Within PET-OMAD-S (machine-learned potential), hexagonal NbMoRuC [#187] is found to have an incompressibility of 263 GPa. monoclinic La₂ScIn₃Te₆ [#8] was studied in DFT (PBEsol), where its incompressibility equals 31 GPa. monoclinic Y₂AgF₈ [#12] was studied in PET-MAD-S 1.6 (machine-learned potential), where its incompressibility equals 57 GPa. Within HSE06 hybrid DFT, tetragonal Ti₄IrZn [#123] is found to have an incompressibility of 155 GPa. Within DFT (PBEsol), tetragonal PbF₂ [#136] is found to have an incompressibility of 59 GPa. As measured, PbF2 (fluorite, Fm-3m) has a bulk modulus of 61 GPa (mean cation polyhedral modulus, equals crystal's by symmetry). Within DFT (PBEsol), tetragonal NbPt [#123] is found to have an incompressibility of 259 GPa. rhombohedral MgLu₂SiO₆ [#148] was studied in MACE-MPA-0 (machine-learned potential), where its incompressibility equals 111 GPa. Within LDA+U, rhombohedral Ba₂AgO₂F [#166] is found to have an incompressibility of 59 GPa.